DFT results

compound	space group	case	functional	C<sub>Q</sub>(¹¹B) [MHz]	asymmetry parameter η	site spin magnetisation (Voronoi-cell integration) [electrons]	spin-up minus spin-down s occupation in the atom's PAW sphere [electrons]	p contribution to the site's PAW-sphere spin magnetisation [electrons]
h-BN	No. 194	hydrogen interstitial complexed with an oxygen dopant on a nitrogen site, at the measured lattice, charge +1, spin 1/2, about Cs symmetry, nucleus: B with 3 N at 1.44 to 1.46 Å, 2.98 Å from the atom with the most spin, mean of 2 alike	HSE06	3.64	0.13	0.003	-0.001	-0.002